Computed values

Calculations on the Ca(Hf) defect in baddeleyite-type HfO₂ (total magnetic moment 1 μB for q = -1 and 0 μB for q = -2) with DD-r2SCAN (remark: one charge is never the lowest (negative U); such values missed their lab check) yield an effective harmonic phonon energy of the q = -1 potential energy curve in the -1/-2 configuration coordinate diagram of 29 meV, a Franck–Condon energy EFC in final charge state -2, from the ground-state geometry of initial charge state -1 of 1.40 eV, a Huang–Rhys factor for lattice relaxation after the charge-state change -1 → -2, evaluated in charge state -2 of 38, an effective harmonic phonon energy of the q = -2 potential energy curve in the -1/-2 configuration coordinate diagram of 32 meV and a 0 K emission peak width (FWHM) for capture of a CBM electron by the -1 charge state of 0.56 eV. Calculations on interstitial H next to interstitial O in InGaZnO4 (space group P2/m) (with its cations ordered, net spin 1 μB at charge +2 and 0 μB at charge +1, in a metastable form at charge +1) with r2SCAN meta-GGA (remark: the pair isn't bound at some charges; one vibration describes it poorly; one charge would lose its carrier to a band; such values missed their lab check) yield an effective harmonic phonon energy of the q = +2 potential energy curve in the +2/+1 configuration coordinate diagram of 44 meV, a Huang–Rhys factor for lattice relaxation after the charge-state change +2 → +1, evaluated in charge state +1 of 24, an effective harmonic phonon energy of the q = +1 potential energy curve in the +2/+1 configuration coordinate diagram of 46 meV and a 0 K emission peak width (FWHM) for capture of a CBM electron by the +2 charge state of 0.40 eV.